DFT results

PBEsol on r2SCAN+rVV10 geometries run on rutile-type TiO2 with 1 Ge substituted for Ti per 8 formula units, (110) film at -2% biaxial strain, space group C2/m, the ideal rutile cell's axes a ≤ b (remark: not checked against measurements; for one orientation of the dopants) finished: mean Ti Born charge Z* parallel to a = 5.81 e, mean titanium dynamical effective charge along the b axis = 5.81 e, average c-axis Born charge of titanium = 7.15 e, mean Ge Born charge Z* parallel to a = 4.82 e, mean germanium dynamical effective charge along the b axis = 4.82 e, average c-axis Born charge of germanium = 5.33 e
transition-state theory on r2SCAN+rVV10 run on bare W(110), reaction Ru(tmm)(CO)3 → C7H5O3Ru* + H* (by C-H scission; Ru(tmm)(CO)3 = tricarbonyl(trimethylenemethane)ruthenium), 1.13 nm² cell, gas at 10 Pa (remark: this method missed its lab check on sticking probabilities; the adsorbed molecule has a nearly broken bond) finished: Arrhenius parameter E_a for the rate constant from the adsorbed state at 250 °C = 0.26 eV, log10 of the pre-exponential factor for the reaction from the adsorbed state in s⁻¹ at 250 °C = 13.5, lg(k/s⁻¹) for the reaction starting from the adsorbed state, 250 °C = 11.0
PBEsol ΔSCF on r2SCAN+rVV10 geometries run on amorphous Al2O3 surface with OH at an areal density of 7.2 nm⁻², C atom (bonded to 3 H and C) of intact adsorbed RuCpEt(CO)2, coverage 0.90 per nm² (remark: not checked against measurements; one small patch, and a learned potential made the glass; the surface is metastable, as it has a lower form) finished: core-level C 1s binding-energy shift (relative to C bonded to 3 H and C in gaseous RuCpEt(CO)2) = -0.36 eV
r2SCAN+rVV10 run on (0001) slab in vacuum with 4 cation layers cleaved from bulk wurtzite GaN (space group P6_3mc), 2×2 cell, with 3 × (OH⁻ added on the positive face and H⁺ added on the negative face) per 35 Å² cell (remark: not checked against measurements) finished: avg. bond length (cation layer no. 1 from the +P surface) = 2.003 angstrom, avg. bond length (cation layer no. 2 from the +P surface) = 1.939 angstrom, avg. bond length (cation layer no. 3 from the +P surface) = 1.950 angstrom, avg. bond length (cation layer no. 4 from the +P surface) = 1.937 angstrom
DFT (PBEsol) run on OH/H-terminated Si(100)-(2×1) (one of each per dimer, all OH on the same side of the dimer row), band of the Si-O stretch of O bonded to Hf and Si (mixed with the Hf-O stretch of O bonded to Hf and Si; one mode per cell) at the reacting site after the step O-H* + HfCl4 → O-HfCl3* + HCl, 1.2 nm² cell (remark: not checked against measurements; the product may have lower forms; rough, from few k-points) finished: infrared intensity per cell, sum of the two in-plane polarizations = 450 km/mol
r2SCAN+rVV10 run on α-cristobalite SiO2(101) with 4.9 Si-H per nm², etch step (*O)3SiH + HF(g) + NH3(g) → (*O)2SiHF + *OH + NH3(g) (HF breaking the Si-O back bond, with NH3 as the proton's relay), 1.63 nm² cell (remark: the saddle covers only a later part of the step; charges from the smooth valence density) finished: Bader charge on the reacting Si in the TS = 3.15 e, Bader charge on the reacting O in the TS = -1.53 e, Bader charge on the reacting F in the TS = -0.86 e, Bader charge on the reacting N in the TS = -1.27 e
r2SCAN-D4//ωB97X-D3(BJ) run on e + SiH2FCl → Cl + SiH2F+ + 2e (dissociative ionization, gas phase) (remark: not checked against measurements) finished: 0 K thermochemical threshold energy = 13.06 eV
r2SCAN+rVV10 on rescaled rev-vdW-DF2 geometries run on tin replacing one host atom in the outermost plane of the palladium (100) surface (remark: the same calculation in rev-vdW-DF2 missed its lab check on pure metals) finished: ΔE_sub for host + α-Sn(s) → Sn-substituted host + Pd(s) = -2.66 eV, segregation energy E_seg with respect to the same type of site at a depth of 3.9 Å (negative if this site is favoured) = -0.28 eV
optB88-vdW//rev-vdW-DF2 run on transformation of surface-bound MoO(NH2)Cl4 into surface-bound MoO(HCl)(NH)Cl3 on the Mo/N-terminated (001) facet of β-phase Mo2N (remark: this method puts whole depositions too far uphill) finished: reaction energy with each species adsorbed separately = 1.05 eV
r2SCAN meta-GGA run on amorphous In-Zn oxide (In:Zn = 1:2), Zn atom (bonded to 4 O at 1.99 to 2.04 Å), defect-free, quenched sample 1 (remark: such values missed their lab check; a learned potential made the glass) finished: ⁶⁷Zn NQCC (C_Q) = -17.0 MHz, EFG asymmetry parameter η = 0.27
optB88-vdW//rev-vdW-DF2 run on H atom transfer from adsorbed (CH3)3CNH2 to the Si-terminated (112) surface of tetragonal MoSi2, leaving (CH3)3CNH* (remark: not checked against measurements) finished: reaction energy with each species adsorbed separately = -0.45 eV
r2SCAN+rVV10 run on C-alloyed polar Pca2₁ Hf0.5Zr0.5O2 with C on 12.5% of cation sites, stress-free, one quasi-random Hf14Zr14C4O64 cell finished: effective CN of O = 2.8, mean bond length at O sites = 1.957 angstrom
HSE06 on r2SCAN geometries run on amorphous InGaZnO4 (cooled at 270 K/ps), O atom (neighbours Zn at 1.91 Å (which has 4 O), Zn at 1.95 Å (3 O), Zn at 2.05 Å (4 O), In at 2.23 Å (5 O); 2.68 Å from the defect) at an O vacancy (charge 0; the missing O was bonded to 2 In, 1 Ga and 1 Zn; nearest metals Ga at 1.6 Å, In at 1.9 Å, Zn at 2.0 Å, In at 2.3 Å and In at 3.6 Å) (remark: such values missed their lab check; a learned potential made the glass) finished: ¹⁷O quadrupolar coupling constant C_Q = 2.64 MHz, EFG asymmetry parameter η = 0.33
transition-state theory on ωB97M-V//r2SCAN+rVV10 run on a-Si3N4 with 4.3 NH2/nm² and 4.3 NH/nm², reaction N-H* + HfCp2Cl2 → N-Hf(C5H5)Cl2* + CpH (HfCp2Cl2 = dichlorobis(cyclopentadienyl)hafnium), 1.16 nm² cell, gas at 10 Pa (remark: r2SCAN+rVV10 missed its lab check on sticking probabilities; a higher saddle may lie on the way; its edge-sharing tetrahedra may be unusually reactive; one patch of a glass that a learned potential made; the adsorbed and transition states count from slightly different forms of the surface; the slab has a lower form; with estimated vibrations) finished: log10 of the net rate per site in s⁻¹ at 150 °C, ignoring competing reactions = -14.1, log10 of the net rate per site in s⁻¹ at 250 °C, ignoring competing reactions = -11.8, log10 of the net rate per site in s⁻¹ at 350 °C, ignoring competing reactions = -10.3, log10 of the net rate per site in s⁻¹ at 450 °C, ignoring competing reactions = -9.2
detailed balance with unit sticking on optB88-vdW//rev-vdW-DF2 run on CH3CH(CH3)NCCHNC(CH3)CH3 on Co/Si-terminated CoSi(100) (remark: the same calculation in rev-vdW-DF2 missed its lab check on binding energies) finished: log10 of the thermal desorption rate constant k_des in s⁻¹ at 200 °C = -15.5, log10 of the thermal desorption rate constant k_des in s⁻¹ at 300 °C = -9.0, log10 of the thermal desorption rate constant k_des in s⁻¹ at 400 °C = -4.5
HSE06 on r2SCAN geometries run on amorphous In-Zn oxide (In:Zn = 1:1), In atom (bonded to 5 O and 1 H; to 6 O without the defect; 2.44 Å from the defect) at an O vacancy holding one H (charge +1; as H on metal; the missing O was bonded to 3 In and 1 Zn; nearest metals In at 2.0 Å, In at 2.3 Å, In at 2.5 Å, Zn at 2.6 Å and Zn at 2.6 Å) (remark: such values missed their lab check, which had only other elements; a learned potential made the glass) finished: ¹¹⁵In NQCC (C_Q) = -376 MHz
scalar-relativistic CCSD(T) run on an isolated pair of neutral Li and K atoms, lowest electronic state found, relative to the separate atoms (remark: not checked against measurements) finished: interaction energy at a separation of 0.25 Å = 953.5 eV, interaction energy at a separation of 0.3 Å = 657.3 eV, interaction energy at a separation of 0.35 Å = 463.9 eV, interaction energy at a separation of 0.4 Å = 335.0 eV, interaction energy at a separation of 0.45 Å = 248.0 eV, interaction energy at a separation of 0.5 Å = 188.4 eV
r2SCAN+rVV10 run on (0001)-oriented wurtzite-phase ZnO, surface-hydroxylated to 5.6 bridging OH groups/nm², surface O atom (bonded to 2 H and Zn; donating an H bond to Cl, donating an H bond to O; 0.7 Å above the adsorbate-free surface's top heavy atom) beside reacted SiCl4 (split into Cl3Si (on O) and Cl (on Zn)), coverage 0.92 per nm² (remark: the slab has an unscreened polarization field; other products may be lower) finished: length of the shortest oxygen–hydrogen bond = 0.98 angstrom, maximum bond distance r_max(O–H) = 0.99 angstrom, O-Zn bond distance = 2.07 angstrom, donated H-bond length (H···Cl) = 2.32 angstrom, donated H-bond length (H···O) = 1.70 angstrom
RPBE//rev-vdW-DF2 run on formation of B* and Me-amd* from BN(C(CH3)(NCH3))(CH3)* on the (111) facet of Rh, Me-amd: N,N'-dimethylacetamidinate finished: energy barrier for the surface reaction from the adsorbed initial state = 1.73 eV
TASK on r2SCAN geometries run on SiC (F-43m), intrinsic stacking fault on (111), repeated every 50 Å (remark: not checked against measurements; a shift away from the gap comes only from the repetition; not converged with the faults' spacing) finished: calculated bandgap narrowing = 0.043 eV, valence band edge shift with respect to the perfect crystal = 0.069 eV, ΔE_c relative to the perfect crystal (positive = higher in energy) = 0.026 eV
r2SCAN ΔSCF on r2SCAN+rVV10 geometries run on hexagonal La2O3(0001) hydroxylated to 10.0 OH groups/nm², Cl atom (in Cl3Hf; bonded to Hf) of the adsorbed product of the step O-H* + HfCl4 → O-HfCl3* + HCl, coverage 0.83 per nm² (remark: not checked against measurements; one of several forms of this termination; the surface is metastable, as it has a lower form; the product may have lower forms) finished: Cl 2p3/2 BE shift, initial-state part (reference: Cl bonded to Hf in gas-phase HfCl4) = -3.21 eV
r2SCAN meta-GGA run on amorphous In-Ga oxide (In:Ga = 3:1), O atom (bonded to 3 In at 2.04 to 2.11 Å), defect-free, quenched sample 3 (remark: such values missed their lab check; a learned potential made the glass) finished: ¹⁷O quadrupolar coupling constant C_Q = 5.74 MHz, EFG asymmetry parameter η = 0.20
HSE06 hybrid DFT run on V_N defect in the interface region of Si2N2O on Si(001), 0.4 Å into the Si from interface 2, at a site bonded to 3 Si (remark: one site in one model; shallow levels aren't counted) finished: thermodynamically stable charge state across the entire band gap of Si = 1 e
optB88-vdW//rev-vdW-DF2 run on the reaction CO* → C* + O* on Pt(111) (remark: not checked against measurements) finished: reaction energy with each species adsorbed separately = 1.81 eV